{"compound": "aqueous-phase silicon–nitrogen bond hydrolysis assisted by H3PO4 in silicon nitride modeled as the Si(NH2)2F-N(SiH3)2 cluster", "system": "3 further explicit waters, etchant at 1 mol/L, associative path", "method": "LC-ωPBE-D3(BJ)/SMD//B3LYP-D4", "remark": "this method missed its lab check; ωB97M-V's Si-N barriers are far below those from measured etch rates", "overall free-energy barrier ΔG‡ (25 °C, largest climb from the reactants or any earlier minimum) [kJ mol⁻¹]": 25.9, "log10 of the per-bond transition state theory rate in s⁻¹ at 25 °C in 1 M etchant": 8.3}
{"compound": "the gas-phase reaction CH3C(O)OH + cyclo[OSiH2OSiH2] → CH3C(O)OSiH2OSiH2OH", "system": "second reactant: a molecular model of a siloxane ring of two Si; surface modeled: silica", "method": "ωB97M-V//ωB97X-D3(BJ)", "κ_Eckart (highest TS, 100 °C)": 1, "κ_Eckart (highest TS, 200 °C)": 1, "κ_Eckart (highest TS, 300 °C)": 1, "κ_Eckart (highest TS, 400 °C)": 1}
{"compound": "coherently strained V on Nb(100)", "method": "RPBE", "remark": "the same calculation in r2SCAN+rVV10 missed its lab check on wetting", "energy per atom to add ML 1, referenced to strain-free bulk metal (negative if wetting) [eV]": 0.15, "energy per atom to add ML 2, referenced to strain-free bulk metal [eV]": 0.16, "energy per atom to add ML 3, referenced to strain-free bulk metal [eV]": 0.10, "change in surface energy on adding the first monolayer, relative to the bulk metal [J/m^2]": 0.21, "cohesive energy per atom of the first monolayer on the substrate, including film–substrate bonding, vs. free atoms (positive = bound) [eV]": 4.69, "energy per atom to bury the first monolayer beneath the top substrate layer [eV]": -0.07}
{"compound": "(2×1)-reconstructed Si(100) surface with each dimer atom capped by one H", "system": "C atom (in C11H21O2; bonded to H, O and 2 C) of reacted 2,2,6,6-tetramethyl-3,5-heptanedione (enol) (turned into C11H21O2 (with H from the slab, on Si)), coverage 0.42 per nm²", "method": "r2SCAN+rVV10", "remark": "other products may be lower", "C–H bond length [Å]": 1.10, "C–O bond length [Å]": 1.45, "C-C bond length (min) [Å]": 1.50, "C-C bond length (max) [Å]": 1.55, "z − z(top heavy atom of the adsorbate-free surface) [Å]": 2.6}
{"compound": "AlF adlayer on the Ir(111) surface", "system": "1.03 nm² cell", "method": "rev-vdW-DF2", "remark": "not checked against measurements; lies above a mixture of thinner and denser layers in rev-vdW-DF2", "mean adsorption energy per adsorbate at 5.8 per nm² (negative values mean binding) [eV]": -3.58, "mean adsorption energy per adsorbate at 9.7 per nm² (negative values mean binding) [eV]": -3.49}
{"compound": "an isolated pair of neutral Be and Ag atoms", "system": "lowest electronic state found, relative to the separate atoms", "method": "scalar-relativistic CCSD(T)", "remark": "not checked against measurements", "two-body interaction energy at 0.125 Å separation [eV]": 8637.6, "two-body interaction energy at 0.15 Å separation [eV]": 6267.7, "two-body interaction energy at 0.2 Å separation [eV]": 3709.4, "two-body interaction energy at 0.25 Å separation [eV]": 2386.7, "two-body interaction energy at 0.3 Å separation [eV]": 1581.5, "two-body interaction energy at 0.35 Å separation [eV]": 1077.6}
{"compound": "GaAs", "system": "vacancy-vacancy pair (VAs–VGa), charge -1, spin 1/2, about Cs symmetry, nucleus: Ga with 4 As at 2.46 Å, 4.03 Å from the atom with the most spin, mean of 2 alike", "method": "PBEsol on HSE06 geometries", "remark": "this charge is never the stable one", "spin-up minus spin-down electron count in the atom's Voronoi cell [electrons]": 0.017}
{"compound": "methylated amorphous SiO2 with 2.8 Si-CH3/nm² and 1.4 OH/nm² (model of SiOCH)", "system": "reaction O-H* + Ru(cymene)(chd) → O-Ru(chd)(cymene·H)* (Ru(cymene)(chd) = (1,3-cyclohexadiene)(p-cymene)ruthenium) at a full inhibitor layer of bis(dimethylamino)dimethylsilane (bound by SiMe2(NMe2)2 + H* → SiC4H12N* + C2H7N; 0.7 per nm²), 1.45 nm² cell, gas at 10 Pa", "method": "transition-state theory on HSE06-D3(BJ)//r2SCAN+rVV10", "remark": "not checked against measurements; an unconfirmed saddle; one patch of a glass that a learned potential made; the slab may have a lower form; with estimated vibrations", "log k (base 10, k in s⁻¹) for the surface reaction from the adsorbed state at 250 °C": -7.2}